With LDA, we obtain for the (100) surface of TaW4 in I4/m (14.2 Å thin film) a vacuum work function of 4.2 eV.
Calculations on the (100) surface of Pd2Pt2Sn in C2/m (9.4 Å thin film) with rev-vdW-DF2 yield a vacuum work function of 5.0 eV.
With MVS, we obtain for the (10-10) surface of Ga2GeMn2 in P-3m1 (10.6 Å thin film) (remark: doubtful) a vacuum work function of 4.5 eV.
Calculations on the (001) surface of AgF4Mg in P21/c (5.4 Å thin film) with r²SCAN+SOC yield a vacuum work function of 7.1 eV.
With HSE06, we obtain for the (001) surface of Pt8Ta in I4/mmm (7.8 Å thin film) a vacuum work function of 5.3 eV.
With PBEsol, we obtain for a (110)-oriented slab of AgInLaSr (t ≈ 8 Å, outermost In atoms replaced with Zn) a vacuum work function of 2.9 eV.
With r²SCAN+SOC, we obtain for the (111) surface of BiCs2F6 in Fm-3m (21.5 Å thin film) a vacuum work function of 5.6 eV.
With r²SCAN+SOC, we obtain for the (001) surface of Al3Pt2Sr2 in C2/m (19.4 Å thin film) a vacuum work function of 3.3 eV.